DFT results

At the PET-OMAD-S (machine-learned potential) level, orthorhombic HgAg$_2$Sr (space group #63) (remark: without LO-TO splitting) shows a top zone-centre optical mode of 144 cm⁻¹.
At the PBEsol level, a (001)-oriented rock-salt YAs surface (space group #225) (film thickness 17.2 Å) shows a calculated energy gap of 0.00 eV.